r²SCAN+U run on NaV4O8 (Cm) finished: computed least direct gap = 0.50 eV
DFT (r2SCAN) run on triclinic MoRuPdO6 (P1) (remark: the magnetic order is undecided) finished: largest atomic moment = 0.88 μB, magnetisation = 0.05 T, size of the spin polarisation at Fermi level = 0.00 %
DFT (r2SCAN) run on orthorhombic AlNiTcCrV2B4 (Pmm2) finished: shear modulus = 169 GPa, Young's modulus = 416 GPa
DFT (r2SCAN) run on trigonal Ti3Zn2O8 (P3) finished: net moment = 0.0 μB/atom
MS2 run on orthorhombic Cu4Y3 (Immm) finished: computed band gap = 0.0 eV
DFT (r2SCAN) run on Zn2MoSiN4 (Pc) finished: energy of formation = -0.7 eV/atom
r²SCAN+rVV10 run on hexagonal RuTiS3 (P6322) finished: volume = 17 Å³/atom
DFT (r2SCAN) run on monoclinic Pt4PdMn5 (C2/m) finished: volume = 15 Å³/atom
GLLB-SC run on monoclinic Si6B7P7H36 (C2) finished: computed excess of the least direct gap over the band gap in GLLB-SC = 0.01 eV
hybrid DFT (HSE06) run on rhombohedral AlAsF6 (R-3) finished: computed band gap = 6.5 eV
DFT (r2SCAN) run on Cu2HfO3 (P21/c) finished: net moment = 0.0 μB/atom
hybrid DFT (HSE06) run on orthorhombic InScSr3Sb4 (Pmn21) finished: net moment = 0.0 μB/atom
DFT (r2SCAN) run on orthorhombic Pt2NiScLa2C4 (Cmcm) finished: net moment = 0.0 μB/atom
r²SCAN+U run on FeMoO3 (C2/m) finished: largest atomic moment = 3.71 μB, magnetisation = 0.38 T, lead of parallel spins over the best other order = -223 meV per magnetic atom
r²SCAN+rVV10 run on InAlSe3 (P61) finished: energy of formation = -0.8 eV/atom
DFT (r2SCAN) run on monoclinic ZnAu6Mn (C2/m) finished: density = 16.06 g/cm³, energy above competing phases = 19 meV/atom, cohesive energy = 3.33 eV/atom, states at Fermi level = 0.32 per eV per atom
LDA against the same mixture relaxed again run on monoclinic Co3TcTh2 (C2/m), compare: mixture finished: energy in LDA above the mixture of its competing phases = 41 meV per atom
r²SCAN+U run on tetragonal FePO4 (I-4) finished: net moment = 0.0 μB/atom
DFT (r2SCAN) run on tetragonal Sc4O5 (I4/m) finished: bulk modulus = 171 GPa
r²SCAN+U run on triclinic Cr2AgNa2O8 (P-1) finished: volume = 14 Å³/atom
DFT (r2SCAN) run on monoclinic Mn3Mg2Si (C2) finished: volume = 16 Å³/atom
r²SCAN+D4 run on cubic S (Pa-3) finished: density = 2.14 g/cm³, energy above competing phases = 57 meV/atom; vs experimental value: S (orthorhombic, Fddd): density 2.1 g/cm³
r²SCAN+U+rVV10 run on Co2B6O9F3(NO3) (R3) finished: bulk modulus = 67 GPa
DFT (r2SCAN) run on trigonal Mg2O (P-3m1) finished: volume = 13 Å³/atom